Computed values

MgCuP (space group P4/nmm)
functional: PET-OMat-S (machine-learned potential)
compression modulus: 93 GPa

CaCrRh2 (space group P4/mmm)
functional: GGA-PBEsol
compression modulus: 129 GPa

K2NbVS4 (space group P-6m2)
functional: DFT-LDA
compression modulus: 84 GPa

MgZr3Ir2NiIn2 (space group Amm2)
functional: GGA-PBEsol
compression modulus: 145 GPa

CaHfN2 (space group I4_1/amd)
functional: GGA-PBEsol
compression modulus: 181 GPa

Nb5Cd2 (space group I4/mmm)
functional: PET-OMat-S (machine-learned potential)
compression modulus: 105 GPa

Fe2Ni12GaSn (space group I4/mmm)
functional: PET-OMat-S (machine-learned potential)
compression modulus: 178 GPa

TaRu4Au (space group F-43m), on the lattice of TaFe4Au
functional: MACE-MPA-0 (machine-learned potential)
compression modulus: 628 GPa

AgSc2CSn (space group P4/mmm), on the lattice of MgSc2CSn
functional: MACE-MPA-0 (machine-learned potential)
compression modulus: 102 GPa

VReFe4 (space group F-43m)
functional: GGA-PBEsol
compression modulus: 283 GPa

MgTiRh4Zn2 (space group P4/mmm)
functional: PET-OMAD-S (machine-learned potential)
compression modulus: 174 GPa

cubic perovskite caesium cadmium chloride
functional: r²SCAN
compression modulus: 36 GPa

Ti2Zr2S7Se (space group P3m1)
functional: PET-OMat-S+D3(BJ) (machine-learned potential)
compression modulus: 42 GPa

BaMoSe3 (space group Pm-3m)
functional: r²SCAN
compression modulus: 77 GPa

Nb4Ga3 (space group I4/mmm)
functional: PET-OMat-S (machine-learned potential)
compression modulus: 135 GPa

Sc12AlSn3 (space group P4/mmm)
functional: MACE-MPA-0 (machine-learned potential)
compression modulus: 60 GPa